Computed values

compound, space group, method, result
Co2 Ni1 Ru1 Si8, "P2/m, monoclinic", DFT-PBE, Co–neighbour distance averaged over the 8 closest atoms 2.332 Å
RuCoIrNiSi8, P2/m, DFT-r2SCAN, Co–neighbour distance averaged over the 8 closest atoms 2.316 Å; Ir–neighbour distance averaged over the 8 closest atoms 2.445 Å